According to r2SCAN, Nb3V3Ir2 (Pmm2) has a reflectance (450 nm) of 63 %, a reflectance (550 nm) of 67 %, a reflectance (633 nm) of 66 % and a reflectance (650 nm) of 67 %. At the r2SCAN level, Cu2Zn (Cmcm) shows a reflectance (450 nm) of 59 %, a reflectance (550 nm) of 84 %, a reflectance (633 nm) of 90 % and a reflectance (650 nm) of 91 %. At the r²SCAN+rVV10 level, C26H26Br2CuN6O2S2 (P-1) shows a hole mass (at 4° from b) of 2.8 m_e and a hole mass (at 13° from the normal to the bc plane) of 11 m_e. At the r²SCAN+rVV10 shifted to the HSE06 gap level, Tl4OF2 (I-42m) shows a calculated onset above band gap of 0.57 eV, an onset of direct absorption at 10 per μm of 2.39 eV, a direct absorption at 589 nm of 0.00 per μm and an efficiency of an ideal solar cell 0.5 μm thick by direct absorption of 13.4 %. At the r2SCAN level, YTiS3 (Pnma) shows a bulk over shear modulus of 2.02, a longitudinal sound speed of 6.07 km/s, a transverse sound speed of 3.31 km/s, a mean sound speed of 3.70 km/s, a Debye temperature of 407 K and a minimum lattice thermal conductivity of 0.96 W/(m K). According to r2SCAN, SrRh2GaSn (P4/nmm) has a volume of 21 Å³ per atom. At the r2SCAN level, ScRhGa2 (Cmcm) shows a field gradient Vzz (Ga) of 4.86 ×10²¹ V/m², a field gradient's asymmetry (Ga) of 0.04, a quadrupole coupling size (Ga) of 20.1 MHz and a highest NQR line (Ga) of 10.1 MHz. According to r2SCAN, Ho3ReB7 (Cmcm) has a nearest neighbours (B–B) of 1.76 Å, a nearest neighbours (Re–B) of 2.33 Å and a nearest neighbours (Ho–B) of 2.63 Å. According to r2SCAN, Ni2Pt2Cu (Immm) has a magnetic moment of 0.4 μB per atom. At the r2SCAN level, Cs2LiBiF6 (Fm-3m) shows an electron density of states mass of 2.7 m_e, an effective density of conduction states at 300 K of 1.1e+20 per cm³, a distance to the next conduction band of 0.00 eV, a hole mass of 3.4 m_e, a hole density of states mass of 9.7 m_e and an effective density of valence states at 300 K of 7.5e+20 per cm³. At the r2SCAN level, Rh3Ir4 (I4/mmm) shows a shear modulus of 206 GPa, a Young's modulus of 514 GPa, a Poisson ratio of 0.24, a density of 18.3 g/cm³, a hydrostatic bulk modulus of 335 GPa and a universal anisotropy index of 0.19. According to r2SCAN, Pt2InSi2 (C2/m) has a shear modulus of 56.7 GPa, a Young's modulus of 151 GPa, a Poisson ratio of 0.33, a density of 10.9 g/cm³, a hydrostatic bulk modulus of 146 GPa and a universal anisotropy index of 0.63. According to r2SCAN, YZrIrO6 (P-31c) has a nearest neighbours (Ir–O) of 1.97 Å, a nearest neighbours (Zr–O) of 2.10 Å and a nearest neighbours (Y–O) of 2.29 Å. At the r2SCAN level, LaMg4 (I4/m) shows a unscreened plasma energy of free electrons of 3.11 eV, a least unscreened plasma energy over polarisations of 2.96 eV, a lowest plasmon of 10.71 eV, a plasmonic quality −ε1/ε2 at 633 nm of 0.55, a sunlight absorbed by an opaque piece of 32 % and a daylight through a 10 nm film of 22 %. At the r2SCAN level, AgSiF5 (C2/c) shows a distance to the next valence band of 0.00 eV. According to r2SCAN, Ca2RhIr3Sn4 (P-4m2) has an electrons per atom (filled shells, Sn 5p) of 2.8 and a band centre from the Fermi level (filled shells, Sn 5p) of -3.57 eV. At the r2SCAN level, NiCu8Zn3 (Pm) shows a mean Bader charge (Ni) of -0.18 e, a mean Bader charge (Cu) of -0.04 e and a mean Bader charge (Zn) of 0.18 e. At the r²SCAN+rVV10 level, BaAu2BiAs (P2_1/m) shows a calculated band gap with spin-orbit coupling of 0.00 eV. At the r2SCAN level, SrPtIn (Pnma) shows an elastic constant (C44) of 42.8 GPa, an elastic constant (C55) of 26.5 GPa and an elastic constant (C66) of 26.8 GPa. According to r²SCAN+rVV10, Ba2ScSnTe5 (Cmc2_1) has a calculated band gap with spin-orbit coupling of 0.00 eV. According to r2SCAN, Y2AgZn3 (Fmmm) has an interband ε2 (0.5 eV) of 69, an interband ε2 (0.75 eV) of 49, an interband ε2 (1 eV) of 24, an interband ε2 (1.25 eV) of 17, an interband ε2 (1.5 eV) of 16 and an interband ε2 (2 eV) of 9.3. At the r2SCAN level, Mg5Au2Sn2 (Cmce) shows a states at the Fermi level of 0.31 per eV per atom. At the r2SCAN level, pyrochlore Tm2Ru2O7 (remark: 4f levels left out) shows an energy above hull of 0.0 meV/atom, a density of 8.54 g/cm³ and a net moment without 4f moments of 0.00 μB per formula unit. At the r²SCAN+rVV10 shifted to the HSE06 gap level, C44H30N4 (P-1) shows a refractive index at 589 nm (at 40° from b) of 1.70, a refractive index at 589 nm (at 45° from a) of 3.31 and a refractive index at 589 nm (at 24° from c) of 5.85. According to HSE06, Mg9Si5 (R-3) has a calculated band gap of 0.4 eV. According to r²SCAN+rVV10 shifted to the HSE06 gap, TlBa3US6 (R-3c) has a refractive index at long wavelengths of 2.40, an electronic permittivity of 5.74, a refractive index at 589 nm of 2.59, a birefringence at long wavelengths of 0.066, a birefringence at 589 nm of 0.078 and an onset of direct absorption at 1 per μm of 2.56 eV. At the r2SCAN level, Hf4AlSi4 (C2/m) shows a resistivity times mean free path along worst axis of 23.9 ×10⁻¹⁶ Ω m². At the r²SCAN+rVV10 shifted to the HSE06 gap level, SrCuScTeSe2 (Cmcm) shows a refractive index at 589 nm (along a) of 3.21, a refractive index at 589 nm (along b) of 3.04 and a refractive index at 589 nm (along c) of 3.75. At the r²SCAN+U level, BaSnVF6 (P1) shows an elastic constant (C45) of -6.9 GPa, an elastic constant (C46) of 3.8 GPa and an elastic constant (C56) of 5.7 GPa. At the r2SCAN level, Fe4Pd4Pt (I4/mmm) shows a calculated band gap with spin-orbit coupling of 0.00 eV. According to r2SCAN, Li2SbSe3 (C2/m) has an interband ε2 (0.5 eV) of 8.8, an interband ε2 (0.75 eV) of 4.0, an interband ε2 (1 eV) of 4.1, an interband ε2 (1.25 eV) of 5.2, an interband ε2 (1.5 eV) of 4.4 and an interband ε2 (2 eV) of 5.2. According to r2SCAN, Fe5Co3 (Im-3m) (remark: metallic, and in good metals electrons carry most of the heat) has a bulk over shear modulus of 1.68, a longitudinal sound speed of 6.67 km/s, a transverse sound speed of 3.84 km/s, a mean sound speed of 4.26 km/s, a Debye temperature of 564 K and a minimum lattice thermal conductivity of 1.6 W/(m K).